compound, symmetry, system, functional, result, experimental value
Gd2NH3, Pn-3m, -, hybrid DFT (HSE06), ΔHf -0.83 eV per atom, -
AsBePSn, "Cc, no. 9", -, DFT (r2SCAN), magnetization M 0.00 Bohr magnetons per atom, -
MnNaO₄Y, "Pbcm, no. 57", -, DFT (r2SCAN), ΔHf -2.65 eV per atom, -
Rh2SnAs, P21/c, (210) surface, r2SCAN+rVV10, surface energy 1.55 J/m², -
O₁₂SY₂Zr₅, "P2₁/m, no. 11", -, G0W0 from r2SCAN (with r2SCAN's spin-orbit coupling added), calculated smallest direct gap from G0W0 with spin-orbit coupling 5.21 eV; smallest vertical gap minus band gap by single-shot GW including spin-orbit effects 0.04 eV, -
La₄O₃Sr₃, "I4/mmm, no. 139", -, r2SCAN+rVV10, elastic shear modulus 34 GPa; Young's modulus (Y) 80 GPa, -
AlCoRuSi, "P2₁, no. 4", -, DFT (r2SCAN), density ρ 7.20 g/cm^3; formation energy ΔEcp relative to the most competing phases 128 meV/atom; atomization energy per atom 5.33 eV per atom; N(EF) 0.34 per eV per atom, -
CsNb₈O₁₄, "C2/m, no. 12", -, DFT (r2SCAN), magnetization M 0.00 Bohr magnetons per atom, -
GeSe₂ (germanium diselenide), "Fd-3m, no. 227", -, hybrid DFT (HSE06), calculated band gap 0.00 eV, "GeSe2 (amorphous, glass): optical gap 2.24 eV (approximate)"
ZnBeSnGeN4, Pc, -, DFT (r2SCAN), density ρ 5.97 g/cm^3; formation energy ΔEcp relative to the most competing phases 26 meV/atom; atomization energy per atom 4.32 eV per atom, -
CuMg₂O₁₆SbW₄, "P2/c, no. 13", -, HSEsol, bandgap calculated with spin–orbit coupling (SOC) 2.43 eV; density ρ 7.11 g/cm^3; formation energy ΔEcp relative to the most competing phases 41 meV/atom, -
CdGeIn₃N₅, "P2₁, no. 4", -, hybrid DFT (HSE06), calculated lowest direct bandgap 1.16 eV; bandgap calculated with spin–orbit coupling (SOC) 1.16 eV, -